DFT results

| compound | space group | functional | result |
|---|---|---|---|
| Sn2Au9Ag | P-1, No. 2 | r2SCAN | mean atoms-in-molecules (AIM) charge on Ag 0.24 e; mean atoms-in-molecules (AIM) charge on Au -0.21 e; mean atoms-in-molecules (AIM) charge on Sn 0.83 e |
| IrMo4Zr9 | P63/mmc, No. 194 | r2SCAN | mean atoms-in-molecules (AIM) charge on Zr 0.88 e; mean atoms-in-molecules (AIM) charge on Mo -1.31 e; mean atoms-in-molecules (AIM) charge on Ir -2.72 e |
| Sn5BaTe6 | C2/m, No. 12 | r2SCAN+rVV10 | mean atoms-in-molecules (AIM) charge on Ba 1.36 e; mean atoms-in-molecules (AIM) charge on Sn 0.70 e; mean atoms-in-molecules (AIM) charge on Te -0.81 e |
| Mn24Ti5 | I-43m, No. 217 | r2SCAN | mean atoms-in-molecules (AIM) charge on Ti 1.19 e; mean atoms-in-molecules (AIM) charge on Mn -0.25 e |
| Sc3Rh | Immm | r2SCAN | mean atoms-in-molecules (AIM) charge on Sc 0.93 e; mean atoms-in-molecules (AIM) charge on Rh -2.80 e |
| PaTl4Se4 | C2/m, No. 12 | r2SCAN+rVV10 | mean atoms-in-molecules (AIM) charge on Tl 0.49 e; mean atoms-in-molecules (AIM) charge on Pa 2.08 e; mean atoms-in-molecules (AIM) charge on Se -1.01 e |
| Ir2Ru3W3 | Pmmm, No. 47 | r2SCAN | mean atoms-in-molecules (AIM) charge on W 0.88 e; mean atoms-in-molecules (AIM) charge on Ru -0.24 e; mean atoms-in-molecules (AIM) charge on Ir -0.95 e |
| C14H19IN2 | P-1, No. 2 | r2SCAN+rVV10 | mean atoms-in-molecules (AIM) charge on C 0.16 e; mean atoms-in-molecules (AIM) charge on H 0.06 e; mean atoms-in-molecules (AIM) charge on N -1.32 e; mean atoms-in-molecules (AIM) charge on I -0.73 e |
| C6H19N4O7P | P21, No. 4 | r2SCAN+rVV10 | mean atoms-in-molecules (AIM) charge on C 0.72 e; mean atoms-in-molecules (AIM) charge on H 0.36 e; mean atoms-in-molecules (AIM) charge on P 3.87 e; mean atoms-in-molecules (AIM) charge on O -1.41 e; mean atoms-in-molecules (AIM) charge on N -1.29 e |
| AgCu3Pd4 | P4/mmm, No. 123 | r2SCAN | mean atoms-in-molecules (AIM) charge on Pd -0.22 e; mean atoms-in-molecules (AIM) charge on Cu 0.26 e; mean atoms-in-molecules (AIM) charge on Ag 0.10 e |
| NaTl | Cmcm | r2SCAN | mean atoms-in-molecules (AIM) charge on Na 0.77 e; mean atoms-in-molecules (AIM) charge on Tl -0.77 e |
| Ta3CaBa4O12 | Im-3m, No. 229 | r2SCAN | mean atoms-in-molecules (AIM) charge on Ba 1.58 e; mean atoms-in-molecules (AIM) charge on Ca 1.54 e; mean atoms-in-molecules (AIM) charge on Ta 2.85 e; mean atoms-in-molecules (AIM) charge on O -1.37 e |